* NaAcTe2O8 in I-4: r2SCAN shifted to the HSE06 gap onset of direct absorption at 1 per μm 4.32 eV, calculated onset above band gap 0.03 eV, onset of direct absorption at 10 per μm 4.83 eV, direct absorption at 589 nm 0.00 per μm, efficiency of an ideal solar cell 0.5 μm thick by direct absorption 0.0 %